Computed values

| Formula | Case | Functional | Remark | Result |
|---|---|---|---|---|
| α-cristobalite SiO₂(101) slab with 4.9 single Si–OH groups per square nanometer of surface | reaction Sn-O-H* + SiH3(NiPr2) → Sn-O-SiH3* + HNiPr2 (next cycle's ligand exchange; following O-H* + SnCl4 → O-SnCl3* + HCl and then O-SnCl3* + H2O → O-SnCl2(OH)* + HCl and then O-SnCl2(OH)* + H2O → O-SnCl(OH)2* + HCl and then O-SnCl(OH)2* + H2O → O-Sn(OH)3* + HCl; the grafted Sn is bonded to one O and one OH of the surface), 1.63 nm² cell | HSE06-D3(BJ)//r2SCAN+rVV10 | not checked against measurements; the starting surface has a lower form | adsorption energy before reaction (negative if bound) -0.81 eV; reaction energy (from the separated reactants to the separated products, at the best site found) -0.75 eV |
| H-Ge(100) surface (2×1, 1 H on each dimer atom) | etch step (*Ge)2(*GeH)Ge• + CH3Cl(g) → (*Ge)2(*GeH)GeCl + CH3(g) (the dangling bond taking Cl from CH3Cl), 1.28 nm² cell | HSE06-D3(BJ)//r2SCAN+rVV10 with a CCSD(T) cluster correction | not checked against measurements | adsorption energy before reaction (negative if bound) -0.27 eV; reaction energy (from the separated reactants to the separated products) -0.08 eV; reaction energy (from the separated reactants to the adsorbed products, before desorption) -0.13 eV; desorption energy of the gaseous product 0.05 eV |